Simulation summary

An In atom (neighbours O at 2.13, 2.16, 2.17, 2.23, 2.26 and 2.36 Å; nearest metal Zn at 3.14 Å; 3.94 Å from the defect) at an O vacancy (charge +1; the missing O was bonded to 2 Ga and 1 Zn; nearest metals Ga at 1.7 Å, Ga at 1.8 Å, Zn at 2.0 Å, In at 3.7 Å and Zn at 3.8 Å) in amorphous form of InGaZnO₄ was studied in LAK on r²SCAN geometries (remark: not checked against measurements; a learned potential made the glass; the isotropic part lacks core polarization; this form is never the stable one in HSE06), where its Fermi contact term for ¹¹⁵In equals 242 MHz, its ¹¹⁵In hyperfine interaction along the principal axis of weakest coupling equals 233 MHz, its ¹¹⁵In HFCC (intermediate-magnitude principal component) equals 234 MHz and its ¹¹⁵In hyperfine coupling tensor principal component (largest in magnitude) equals 260 MHz.